Computed values

According to r2SCAN+rVV10, the band of the rock of CH3 bonded to C (mixed with the C-C stretch of CH3 bonded to C; 2 modes per cell) at the reacting site before the step O-H* + O-Ru(EtCp)* → (O)2Ru* + EtCpH (earlier: Ru(EtCp)(dmpd) binds at O-H and loses dmpd as Hdmpd; dmpd = 2,4-dimethylpentadienyl) on a-SiO$_{2}$ (4.1 OH/nm²) (1.5 nm² cell) (remark: such values missed their lab check in r2SCAN+rVV10; one small patch, and a learned potential made the glass) has a lowest harmonic frequency in the band of 1076 cm-1 and a highest harmonic frequency in the band of 1090 cm-1.